## V2Nb2CN3 [P3m1, no. 156]
r2SCAN+D3(BJ) results
remark: doubtful: it includes the strain energy of another functional's geometry
heat of formation: -1.1 eV atom⁻¹

## Sn3Ag2Au4 [C2/m, no. 12]
r²SCAN results
heat of formation: 0.0 eV atom⁻¹

## GaFrP [Immm, no. 71]
r²SCAN results
heat of formation: -0.4 eV atom⁻¹

## ZnHgBe2S4 [Cm, no. 8]
r2SCAN-L results
remark: doubtful: it includes the strain energy of another functional's geometry
heat of formation: -0.8 eV atom⁻¹

## Nb3TaIn4O16 [C2, no. 5]
LDA results
remark: doubtful: it includes the strain energy of another functional's geometry
heat of formation: -2.6 eV atom⁻¹

## Al7Cu4Co3 [P4/mmm, no. 123]
r²SCAN results
heat of formation: -0.4 eV atom⁻¹

## Cs2RuCl4Br2 [I4/mmm]
r²SCAN results
heat of formation: -1.5 eV atom⁻¹

## Au3Cu2Pd3 [Amm2, no. 38]
OFR2 results
remark: doubtful: it includes the strain energy of another functional's geometry
heat of formation: -0.1 eV atom⁻¹

## Sn2CdI6 [C2/m, no. 12], 2D sheet, 1L
PET-OMAD-S+D3(BJ) (machine-learned potential) results
heat of formation: -0.7 eV atom⁻¹

## ordered Ge1.5Sn1.5Pb [C2, no. 5]
GGA-PBEsol results
heat of formation: 0.1 eV atom⁻¹

## Mg2Cd3STe4 [R3m]
HSE06 results
heat of formation: -0.8 eV atom⁻¹

## PdIrLa2 [P4/mmm, no. 123]
PET-OMAD-S (machine-learned potential) results
heat of formation: -0.8 eV atom⁻¹

## Al2Tl4Ca3 [C2/m, no. 12]
GGA-PBEsol results
heat of formation: -0.3 eV atom⁻¹

## Mn4HfAs2 [P42/mnm, no. 136]
rev-vdW-DF2 results
remark: doubtful: it includes the strain energy of another functional's geometry
heat of formation: -0.4 eV atom⁻¹

## Cd3Zn2Se5 [Cm]
WC results
heat of formation: -0.6 eV atom⁻¹

## WRb2F4Cl2 [C2/m, no. 12]
r2SCAN+SOC results
remark: doubtful: it includes the strain energy of another functional's geometry
heat of formation: -2.4 eV atom⁻¹

## ZnCu2SiS3Se [Cm, no. 8]
GGA-PBEsol results
heat of formation: -0.5 eV atom⁻¹

## Rh3Sn [P63/mmc]
HSE06 results
remark: doubtful: it includes the strain energy of another functional's geometry
heat of formation: -0.4 eV atom⁻¹

## AlGa2YN4 [Pmm2, no. 25]
HSE06 results
heat of formation: -0.9 eV atom⁻¹

## Cu6TaVTe8 [P-4m2]
r²SCAN results
heat of formation: -0.3 eV atom⁻¹

## Na2Ba6PN [P-3m1]
PET-OMat-S (machine-learned potential) results
heat of formation: -0.4 eV atom⁻¹

## PtZr4Si [P4/mcc, no. 124]
WC results
remark: doubtful: it includes the strain energy of another functional's geometry
heat of formation: -0.8 eV atom⁻¹

## Ni8CoMn2Fe [P-31m, no. 162]
r²SCAN results
heat of formation: 0.0 eV atom⁻¹

## Mo4SeS2Te5 [Cm, no. 8]
r2SCAN+rVV10 results
heat of formation: -0.5 eV atom⁻¹

## Re2CoO8 [P-3m1, no. 164]
LDA results
remark: doubtful: it includes the strain energy of another functional's geometry
heat of formation: -1.7 eV atom⁻¹

## TiLaO3 [C2/m, no. 12]
AM05 results
remark: doubtful: it includes the strain energy of another functional's geometry
heat of formation: -3.3 eV atom⁻¹

## YbBr2 [Pbcn, no. 60]
GGA-PBEsol results
heat of formation: -2.0 eV atom⁻¹

## SnAg2BeTe2S2 [C2, no. 5]
HSE06 results
heat of formation: -0.4 eV atom⁻¹

## CdInTlGeSe4 [I222, no. 23]
rev-vdW-DF2 results
heat of formation: -0.4 eV atom⁻¹

## Sn4Pt [Ccce, no. 68]
BLYP results
remark: doubtful: it includes the strain energy of another functional's geometry
heat of formation: -0.1 eV atom⁻¹

## GaIn4As2N3 [C2/m, no. 12]
PET-MAD-S 1.6 (machine-learned potential) results
heat of formation: 0.2 eV atom⁻¹

## Sr3Rh4Zn2 [C2/m]
rev-vdW-DF2 results
remark: doubtful: it includes the strain energy of another functional's geometry
heat of formation: -0.3 eV atom⁻¹